Simulation summary

When Ar hopping between interstitial positions in CuAl2 (I4/mcm, tetragonal) is calculated with PBEsol on rescaled r2SCAN geometries (remark: not checked against measurements; the small cell strains the interstitial, raising its energy; the small cell strains the saddle, raising its energy), the diffusion barrier along [001] without ZPE correction is 0.08 eV and the migration energy E_m along [001] including r2SCAN ZPE is 0.07 eV.